First-principles data

## CaSiSeO₆ in P312
G0W0+BSE results
binding energy of the first direct exciton: 1.758 eV
lowest bright exciton energy: 4.994 eV
589 nm refractive index with excitonic contributions included: 1.824

## BaSrScNbO₆ in Cm, +1% biaxial strain in (001), no Poisson relaxation
G0W0+BSE results
binding energy of the first direct exciton: 0.549 eV
589 nm refractive index with excitonic contributions included: 2.229

## SrCa₂F₆ in P3̄1m, -0.8% isotropic strain within the (0001) plane
HSE06+BSE results
binding energy of the first direct exciton: 1.601 eV
lowest bright exciton energy: 7.291 eV
589 nm refractive index with excitonic contributions included: 1.488

## alpha-cristobalite SiO₂, +1% isotropic strain within the (110) plane
HSE06+BSE results
binding energy of the first direct exciton: 1.342 eV
589 nm refractive index with excitonic contributions included: 1.540
observed: unstrained SiO2 (low-cristobalite, P41212): refractive index = 1.487 (at 589 nm, 298 K, synthetic, mean index, white light, immersion); unstrained SiO2 (α-quartz, P3121): exciton binding energy = 0.6 eV (single crystal, approximate, absorption edge minus first exciton peak)